Simulation summary

LDA (VWN) gives AlBi3O6 (space group #146) a reciprocal of the direction-averaged inverse hole effective mass of 1.617 m_e.

PET-MAD-S 1.6 (machine-learned potential) gives TaSbO5 (space group #63) (under an applied pressure of 3 GPa) a V/N of 17.5 Å3/atom.